| crystal | symmetry | case | theory | remark | result |
|---|---|---|---|---|---|
| HfZrGe2O8 | #2 | - | r2SCAN | - | mass density 6.883 g/cc; average nearest-neighbor distance 1.919 Å; a-axis lattice constant 4.648 Å; lattice parameter b 5.493 Å; unit cell dimension c 5.508 Å; average distance between Zr and its 6 nearest neighbours 2.091 Å |
| YNiCu | - | (110) film, about 9 Å thick (on the ordered crystal's own axes), with Au for the outermost Cu | PBEsol | - | average nearest-neighbor distance 2.463 Å; separation of the outermost nuclei along the surface normal 8.095 Å; first-neighbor distance from a substitutional site to the film's host atoms 2.467 Å |
| HfSn3S4Se4 | P3m1 | neutral Hf-on-Sn antisite (site 1 of 3), 36-atom cell, from the pure elements | OFR2 | doubtful: it includes the strain energy of another functional's geometry | formation energy -2.9 eV |
| (10-10) KYTe2 surface | #166 | film thickness 10.2 Å | LDA | - | work function 3.6 eV |
| HfZr2Ti4N7 | #160 | - | r²SCAN+SOC | - | density of states N(E) averaged over approximately E_F ± 0.4 eV 0.380 states/eV per atom |
| BeSeO | P213 | - | LDA | doubtful: it includes the strain energy of another functional's geometry | formation energy referenced to the Pa-3 phases of BeO2 and BeSe2 170.5 meV atom⁻¹ |
| MgYPt2 | #225 | neutral Y vacancy defect (Vac_Y), 32 atoms per supercell | r2SCAN | - | mean outward displacement of first-shell atoms from the defect site -0.198 Å; largest displacement magnitude among host-lattice atoms 0.807 Å |
| X1-Gd2SiO5 | - | N atom occupying an O lattice site (N_O) (site 2 of 5), 1/20 substitution | PBEsol | doubtful | net spin magnetization integrated over the cell 55 μ_B; largest atomic spin magnetic moment 6.871 μ_B |
| ZrPd14Sn | #123 | neutral Pd vacancy defect (Vac_Pd) (site 1 of 5), 32 atoms per supercell, pure elements as reference | r2SCAN | - | formation energy 1.6 eV |
| MgAl2O4 | #63 | Sb atom occupying an Al lattice site (Sb_Al), 1/12 substitution | r2SCAN | - | substitutional energy 8.5 eV |
| Hf2NbGe | P4/mmm | (110) surface, 7.4 Å film | vdW-DF3-opt2 | - | work function 4.6 eV |
| Ti6VSb2 | #189 | Sn atom occupying a Sb lattice site (Sn_Sb), 1/6 substitution | SCAN+rVV10 | - | density of states N(E) averaged over approximately E_F ± 0.4 eV 0.961 states/eV per atom |